Computed values

compound	space group	system	theory	binding energy of the lowest direct exciton [eV]	energy of the lowest bright exciton [eV]	refractive index at 589 nm with excitons	measured
ZnWO4	P2/c	+2% uniaxial strain along [010]	HSE06+BSE	0.418	4.163	2.315	unstrained ZnWO4 (P2/c): refractive index 2.2